DFT results

R-Nb2O5 (space group C2/m)
functional: AM05
average electron effective mass: 0.60 m0
experimental value: Nb2O5 (phase not stated): electron mass 3 m_e (density-of-states)

cubic LiNbIrTl (space group #216)
functional: MVS
average electron effective mass: 0.38 m0

monoclinic BaSrAl2F10 (space group #5)
functional: GGA-PBEsol
average electron effective mass: 0.54 m0

ε-Bi2O3 (space group Pccn), -2.4% biaxial strain in the (001) plane
functional: r²SCAN
average electron effective mass: 0.52 m0